First-principles data

We ran r²SCAN on Zr2VAl3 (space group R-3m) ([0001] axis strained uniaxially by -2.4%) and found that its atomic volume is 17.5 Å3/atom.
We ran r²SCAN on Ge2BiSbSe5 (space group Cm) and found that its lowest zone-center optical phonon frequency (negative if imaginary) is -71.52 cm^-1.
When LiSeSbS (space group Pm) is calculated with PBEsol, the lowest zone-center optical phonon frequency (negative if imaginary) is 48.58 cm^-1.
We ran EAM (force field) on Ta4Au (space group Fmmm) (under biaxial strain of -3% in the (010) plane) (remark: doubtful: it relaxed to a cell whose proportions differ from the given one's by over 8%; without LO-TO splitting) and found that its maximum zone-center phonon frequency (no LO-TO splitting) is 187 cm^-1.
When beryllium telluride (space group P4/nmm) is calculated with r²SCAN+D3(BJ), the lowest zone-center optical phonon frequency (negative if imaginary) is 72.81 cm^-1, the κl,avg (300 K) is 18.93 W/m-K, the phonon thermal conductivity κph in the plane normal to c at 300 K is 27.59 W/m-K, the c-axis lattice thermal conductivity at 300 K is 1.599 W/m-K and the directionally averaged lattice thermal conductivity at 300 K without isotope scattering is 20.16 W/m-K.
When NbPdS2 (space group R-3m) is calculated with r²SCAN, the mean density of states in a window of roughly ±0.2 eV centred on EF is 0.310 states/eV per atom, the average band velocity magnitude at EF is 4.673 10⁵ m/s, the Drude ħω_p (rms average over x, y and z) is 3.191 eV, the ħω_p,ab is 3.669 eV, the bulk resistivity × MFP, directional mean is 26.01 10⁻¹⁶ Ω m² and the (ρλ)_ab is 19.91 10⁻¹⁶ Ω m².
When MnIrRhSn (space group Pmmm) is calculated with PBEsol (remark: not the ground state), the mean density of states in a window of roughly ±0.2 eV centred on EF is 0.651 states/eV per atom, the average band velocity magnitude at EF is 3.121 10⁵ m/s, the spin polarisation in the vicinity of the Fermi level is 30.71 %, the G_Hill is 79.98 GPa, the Hill-averaged Young's modulus is 212.5 GPa and the largest local spin magnetic moment μ_spin is 3.703 Bohr magnetons.
When Mg3Zr2 (space group R-3m) (under biaxial strain of +3% in the (0001) plane) is calculated with PET-MAD-S 1.6 (machine-learned potential), the strain energy per atom is 13.54 meV atom⁻¹ and the avg. in-plane stress (+ = tension) is 3.047 GPa.
When LaCaSi4 (space group P6/mmm) is calculated with WC, the mean density of states in a window of roughly ±0.2 eV centred on EF is 0.502 states/eV per atom.
We ran PBEsol+DMFT on RuAgZn2 (space group Fm-3m) and found that its calculated band gap Eg is 0.00 eV.
We ran PBEsol+DMFT on MoN2 (space group P63/mmc) and found that its max. long-lived d moment (PM state) is 0.000 Bohr magnetons and its max. instantaneous d moment is 1.665 Bohr magnetons.
We ran PET-OMAD-S (machine-learned potential) on CuHg2GaS4 (space group I-4) and found that its lowest zone-center optical phonon frequency (negative if imaginary) is 35.38 cm^-1.
We ran r²SCAN on Ag2CdSiTe4 (space group I-42m) (same cell size and shape as Ag2CdGeTe4) and found that its average nearest-neighbor distance is 2.659 Å and its ⟨d⟩ from the Si site to its 4 NNs is 2.554 Å.
We ran PET-OMAD-S (machine-learned potential) on V6MoW3 (space group Amm2) and found that its E_form is -0.08 eV atom⁻¹.
When Ge6Se2Te3S (space group C2) (same cell size and shape as Sn6Se2Te3S) is calculated with PBEsol, the calculated lowest direct bandgap is 0.495 eV.
When CsSnFBr2 (space group P2_1/m) (P = 6 GPa) is calculated with BEEF-vdW, the atomic volume is 27.1 Å3/atom.
When La6Sb3Se2S (space group C2/m) ([010] axis strained uniaxially by +1.5%) is calculated with PBEsol, the lowest zone-center optical phonon frequency (negative if imaginary) is 55.31 cm^-1.
When Au3InSb2 (space group I4/mmm) is calculated with r²SCAN+D4 (remark: doubtful: it includes the strain energy of another functional's geometry), the E_form is -0.10 eV atom⁻¹.
When BaCaZnAg (space group Amm2) is calculated with PBEsol, the incompressibility is 27 GPa.
We ran r²SCAN+D3(BJ)-ATM on beryllium peroxide (space group Pa-3) (under biaxial strain of +2% in the (001) plane, other dimensions fixed) (remark: without LO-TO splitting) and found that its maximum zone-center phonon frequency (no LO-TO splitting) is 945 cm^-1.
We ran BEEF-vdW on In4As2NP (space group Cm) and found that its lowest zone-center optical phonon frequency (negative if imaginary) is 34.05 cm^-1.
We ran r²SCAN+SOC on LaZr3 (space group P4/mmm) and found that its atomic volume is 26.2 Å3/atom.
When NiO2F2 (space group P-1) is calculated with TASK (remark: doubtful), the mh* (harmonic average over directions) is 4.685 m_0.
We ran r²SCAN on Ba2SrTiSn2O9 (space group P-3m1) (remark: doubtful: two programs disagree under PBEsol) and found that its ε(0) is 35.9.
We ran PBEsol+SOC on VFeRhPt (space group Pmmm) (remark: doubtful) and found that its mean density of states in a window of roughly ±0.2 eV centred on EF is 0.579 states/eV per atom, its largest local spin magnetic moment μ_spin is 2.595 Bohr magnetons and its maximum on-site orbital magnetic moment (absolute value) is 0.058 Bohr magnetons.
When Na2SiGeH6 (space group Pm) is calculated with PBEsol, the lowest zone-center optical phonon frequency (negative if imaginary) is 65.01 cm^-1, the ε∞ (isotropic average) is 4.868 and the long-wavelength index of refraction (isotropic average) is 2.206.
When HgMgZnS2Se (space group Pm) is calculated with LDA, the energy relative to the composition-weighted average of HgZn2S2Se and HgMg2S2Se in their R3m forms is 9.018 meV atom⁻¹.
We ran PBEsol on CdMg4S4Se (space group I-4m2) and found that its CBM effective mass is 0.23 m_0.
We ran r²SCAN on SnCd2Zn3Te6 (space group P3m1) and found that its E_form is -0.43 eV atom⁻¹.
When HfMnIrRh (space group F-43m) is calculated with PBEsol, the atomic volume is 15.4 Å3/atom.
When BaPdAgGa (space group R3m) is calculated with HSE06 (remark: without LO-TO splitting), the maximum zone-center phonon frequency (no LO-TO splitting) is 165 cm^-1.
We ran PET-MAD-S 1.6 (machine-learned potential) on CaZn3Al4 (space group P4/mmm) and found that its incompressibility is 70 GPa.